DFT results

ordered Sc₂S₁.₅Se₁.₅, 2D sheet | WC | theoretical smallest direct gap: 1.504 eV